Within OFR2, a neutral N vacancy (next to 6 Ta) in TaNbN (P-3m1) (24-atom cell, from the pure elements) (remark: doubtful: it includes the strain energy of another functional's geometry) is found to have a formation energy of 2.98 eV.

Within DFT-r2SCAN, the (110) surface plane of Nb<sub>4</sub>VC<sub>5</sub> (C2/m) (5.9 Å thick film) is found to have a work function of 3.69 eV.

Within DFT-PBEsol, RhNi<sub>3</sub> (Pm-3m) is found to have a density of states within about 0.2 eV of the Fermi level of 1.706 states/eV per atom, a mean Fermi velocity of 2.382 10⁵ m/s, a spin polarisation near the Fermi level of -44.45 %, a shear modulus (Hill average) of 105.5 GPa, a Young's modulus (Hill average) of 275.3 GPa and an elastic constant C11 of 319.7 GPa.

Within DFT (LDA), Ni substituting for W in HfWSi (Pnma) (1 in 8) (remark: doubtful: it includes the strain energy of another functional's geometry) is found to have a substitution energy of 0.23 eV.

Within HISS, the (110) surface plane of BaScAgS<sub>2</sub>Se (Cmcm) (3.8 Å thick film) is found to have a computed smallest direct gap of 2.333 eV.

S substituting for Te in zinc telluride (ZnTe) (6.25% S doping) was studied in DFT-HSE06, where its lattice constant a equals 6.099 Å, its mean distance from the doped site to its 4 nearest neighbours equals 2.413 Å and its change in volume per atom equals -2.252 %.

ordered Hg<sub>2</sub>NI<sub>0.75</sub>Cl<sub>0.25</sub> (P-3m1) was studied in PET-OMat-S (machine-learned potential), where its formation energy equals 0.19 eV per atom.

Within DFT (LDA), NbWMoS6 (P3m1) is found to have a density of states within about 0.4 eV of the Fermi level of 0.259 states/eV per atom.

Within DFT-HSE06, BaAgI<sub>3</sub> (C2/m) is found to have a computed smallest direct gap of 3.722 eV and a hole mass (harmonic mean over directions) of 0.656 m_e.

Within DFT-r2SCAN, Ta substituting for Nb in NbCo<sub>5</sub> (F-43m) (1 in every 4 substituted) is found to have a lattice constant a of 6.597 Å, a mean distance from the doped site to its 16 nearest neighbours of 2.761 Å and a change in volume per atom of -0.163 %.

TiVGe (P4/nmm) was studied in DFT-r2SCAN, where its volume equals 15.0 Å³ per atom.

O substituting for Se in stannite copper cadmium tin selenide (1 in every 16 substituted) was studied in SevenNet-l3i5 (machine-learned potential), where its substitution energy equals -0.42 eV.